{"formula": "Mn3CuPo4", "sg": "No. 121", "xc": "r2SCAN", "site magnetic moment (max.) [μB]": 4.45, "magnetisation μ_0M [T]": 0.62, "unsigned degree of spin polarisation at E_F [%]": 100, "E(lowest non-FM order) − E(FM) [meV per magnetic atom]": 31}
{"formula": "manganese ruthenium oxide MnRuO4", "sg": "No. 109", "xc": "r²SCANh", "site magnetic moment (max.) [μB]": 2.55, "magnetisation μ_0M [T]": 0.00}